First-principles data

According to ωB97X-D3(BJ), the reactant complex of the gas-phase ligand exchange Mo(CH2CHCH2)Cp(CO)2 + AlI3 → MoCpI(CO)2 + Al(CH2CHCH2)I2 (calculated as a singlet) has a molar entropy at 298 K and 1 bar referenced to the isolated reactants of -183.1 J/(mol K), a r_O–Al (extra reactant–reactant bond) of 1.90 Å, a Mayer bond order of the extra oxygen–aluminum bond connecting the two reactant fragments of 0.61 and a total Hirshfeld charge of the reactant 1 fragment of 0.30 e.

At the rev-vdW-DF2 level, the reaction CH3CH2I* → C2H5* + I* on Mo(110) precovered with 2.9 (CH3)3CN per nm² (1.75 nm² cell) (remark: this method missed its lab check on clean surfaces' barriers; any barrier to entering the layer is left out) shows an Ea,app (from the gas-phase reactant) of -0.67 eV.

According to r2SCAN ΔSCF on r2SCAN+rVV10 geometries, a C atom (bonded to 3 C and Hf; one of 2 alike) of intact adsorbed Hf(MeCp)2Me(OMe) on Al2O3 (amorphous, 7.2 surface OH per nm²) (surface concentration Γ = 0.45 nm⁻²) (remark: its lab check passed, but had no case like this; one small patch, and a learned potential made the glass; the surface is metastable, as it has a lower form; a bond of the surface opens) has a C 1s binding energy (referenced to the vacuum level of the adsorbate-free surface, calibrated to one measured line) of 289.58 eV.

At the DFT-PBEsol level, the band of the antisymmetric Si-Cl stretch of Cl bonded to Si (one mode per cell) at the reacting site after the step SiH2Cl2(g) → SiHCl2* + H* (at an adatom and the nearest rest atom (bare Si and bare Si)) on bare Si(111)-2×2 with adatoms (simulation cell of 1.5 nm²) (remark: not checked against measurements; the product may have lower forms) shows an IIR per cell (E ⊥ surface) of 0.5 km/mol.

According to HSE06-D3(BJ)//r2SCAN+rVV10, the reaction Hf* + 4 F* + 2 Hacac(g) → Hf vacancy + HfF2(acac)2(g) + 2 HF(g) at a top Hf atom (originally bonded to 6 F; already out on the surface, 6.3 Å from its lattice site) on fluorinated monoclinic HfO2(-111), with 18.3 F per nm² (in a rebuilt form of the surface, 1.31 nm² cell) (remark: r2SCAN+rVV10 missed its lab check on which materials etch; the surface has many rebuilt forms, and lower ones may exist; the surface is metastable, as it has a lower form) has an overall ΔE per removed atom of 1.91 eV.

According to DD-r2SCAN, a chromium-on-boron substitution in c-BAs (ground-state configuration in each charge state) (remark: not checked against measurements) has an algebraically smallest eigenvalue of Pij, the elastic dipole tensor, in the 0 charge state (positive if the crystal expands) of 9.7 eV, a middle principal value of the elastic dipole tensor Pij at q = 0 (positive = expands the crystal) of 10.7 eV and a largest principal value of the elastic dipole tensor in charge state 0 (positive for lattice expansion) of 23.1 eV.

At the r2SCAN on HSE06 geometries level, a germanium-on-silicon substitution adjacent to a sodium interstitial defect in alpha-quartz SiO2 (charge 0, spin 1/2, about C1 symmetry, nucleus: Si with 4 O at 1.60 to 1.63 Å, 3.06 Å from the atom with the most spin) (remark: this charge is never the stable one) shows a spin density integrated over the atom's Voronoi cell of 0.001 electrons.

According to r2SCAN on HSE06 geometries, B on Al's site next to a vacancy of N in wurtzite AlN [P63mc] (charge +2, spin 1/2, about Cs symmetry, nucleus: Al with 3 N at 1.82 to 1.83 Å, 3.45 Å from the atom with the most spin) has a ²⁷Al nuclear quadrupole coupling constant (NQCC) of 26.4 MHz and a spin density integrated over the atom's Voronoi cell of 0.132 electrons.